C13H14ClNO2S2 (space group P21, No. 4) / r2SCAN+rVV10 / energy above hull (E_hull): 218 meV per atom / E_coh: 4.74 eV atom⁻¹ / calculated density: 1.47 g/cm^3
Mn5Co (space group C2/m) / r2SCAN / density of states at the Fermi level: 0.50 per eV per atom
K3La3ZrO8 (space group R-3m) / r2SCAN / average volume per atom: 18.7 Å³/atom
La2NiPdSb2 (space group P-6m2) / r2SCAN / L*: 71 / CIELAB a*: 5 / yellowness (b*): 2 / C* value in CIELAB color space: 6
NdTe3 (space group Cmcm, No. 63) / r2SCAN+rVV10 / Nd 5d electron count per atom (filled states): 2.1 / Te 5s electron count per atom (filled states): 1.8 / occupied Te 5s band center relative to the Fermi level: -11.02 eV / Te 5p electron count per atom (filled states): 4.2 / occupied Te 5p band center relative to the Fermi level: -2.62 eV
Hg2Mg2Rh (space group I4/mmm, No. 139) / r2SCAN / density of states at the Fermi level with spin-orbit coupling: 0.34 per eV per atom
CrInNa2Se4 (space group P2/m, No. 10) / r2SCAN / hole effective mass along b: 0.30 m_0 / effective hole mass along a direction 16° from the a axis: 7.2 m_0 / hole effective mass at 16° from the c* axis: 13 m_0
BaTe2O6 (space group Cmcm) / r2SCAN / formation energy from the elements: -1.68 eV atom⁻¹